Simulation summary

m-HfO2, In(Hf), net spin 2 μB at charge +1 and 1 μB at charge 0
functional: HISS
remark: the same atoms are lower as another defect; the host also self-traps holes; such values missed their lab check
vertical photoionization energy (hole release from charge +1): 2.24 eV